Computed values

Compound  Symmetry  Case  Functional  Result
Ba-Au-Zn compound Ba$_6$Au$_2$Zn  Fmmm  -  r2SCAN+rVV10  monolayer thickness excluding van der Waals radii 3.82 Å; layer-to-layer distance in the crystal 7.54 Å; shortest interlayer contact 4.70 Å
Be$_5$Se$_2$Te$_3$  I-4m2  interstitial Se, Δμ at the growth limit of lowest defect ΔH$_f$  r2SCAN with HSE06 band edges  E$_f$(q = +2, E$_F$ = E$_{VBM}$) 3.69 eV; E$_f$(q = +1, E$_F$ = E$_{VBM}$) 3.76 eV; E$_f$(q = 0, E$_F$ = E$_{VBM}$) 3.52 eV; E$_f$(q = -1, E$_F$ = E$_{VBM}$) 6.18 eV; E$_f$(q = -2, E$_F$ = E$_{VBM}$) 8.56 eV
TiCu$_{0.75}$Ir$_{0.25}$Si  Pnma  disordered solid solution  r2SCAN  mixing enthalpy 0.3 meV atom⁻¹; solid-solution interaction parameter W 0.004 eV per shared site; crystal density 6.87 g/cc; deviation from Vegard's law, (V − V$_{Vegard}$)/V$_{Vegard}$ 0.2 %
scandium chloride Sc$_7$Cl$_{12}$  R3  (11-20) facet, terminated by Cl over Cl and Cl, from the bulk band edges  r2SCAN  CBM depth below vacuum 3.8 eV